First-principles data

Crystal & Case & Functional & Remark & Log10 of the rate constant of molecular desorption in s⁻¹ (150 °C) & Log10 of the rate constant of molecular desorption in s⁻¹ (250 °C) & Log10 of the rate constant of molecular desorption in s⁻¹ (350 °C) \\
\hline
hydroxylated m-HfO$_{2}$($\bar{1}$11) (2.3 terminal OH/nm², 2.3 bridging OH/nm²) & bis(ethylcyclopentadienyl)ruthenium adsorbed on a full inhibitor layer of aniline (bound by aniline + OH* → C6H6N* + H2O; 4.6 per nm²), supercell area of 1.31 nm² & transition-state theory on optB88-vdW//r2SCAN+rVV10 & not checked against measurements; with estimated vibrations & 10.1 & 11.7 & 12.7 \\